When CdHg4SSeTe3 in Cm is calculated with SevenNet-0 (machine-learned potential), the compression modulus is 34 GPa.
We ran r²SCAN on tetragonal WCu4Al3 in I4/mmm and found that its crystal density is 8.214 g/cm^3, its ⟨d_NN⟩ is 2.540 Å, its length of lattice vector a is 3.853 Å, its lattice parameter c is 14.13 Å and its average distance from the Cu site to its 8 nearest neighbors is 2.615 Å.